| crystal | theory | remark | result |
|---|---|---|---|
| individual Pt adatom on a one-atom-thick Cu overlayer lattice-matched to its Pt(111) substrate | transition-state theory on PBEsol | not checked against measurements; the added element's arrangement is assumed; the prefactor is assumed, and may be tenfold off; only a scale, as the barrier is under 3 kT | rate per path of the adatom exchange mechanism with a surface-layer atom at 400 °C 7.2e+11 s⁻¹ |
| lone Co adatom on the Zn-alloyed Cu(100) surface, with Zn in 25% of top-layer sites | transition-state theory on r²SCAN+rVV10 | not checked against measurements; the added element's arrangement is assumed; the prefactor is assumed, and may be tenfold off | rate per path of the adatom exchange mechanism with a surface-layer atom at 25 °C 0.18 s⁻¹; rate per path of the adatom exchange mechanism with a surface-layer atom at 100 °C 84 s⁻¹; rate per path of the adatom exchange mechanism with a surface-layer atom at 250 °C 95000 s⁻¹; rate per path of the adatom exchange mechanism with a surface-layer atom at 400 °C 4.7e+06 s⁻¹ |
| a single Os adatom on Au(111) | transition-state theory on RPBE with r²SCAN+rVV10's prefactor | the same calculation in r2SCAN+rVV10 missed its lab check on barriers; the prefactor is assumed, and may be tenfold off | rate per path of the adatom exchange mechanism with a surface-layer atom at 25 °C 1.3e+07 s⁻¹; rate per path of the adatom exchange mechanism with a surface-layer atom at 100 °C 1.4e+08 s⁻¹; rate per path of the adatom exchange mechanism with a surface-layer atom at 250 °C 2.2e+09 s⁻¹; rate per path of the adatom exchange mechanism with a surface-layer atom at 400 °C 1e+10 s⁻¹ |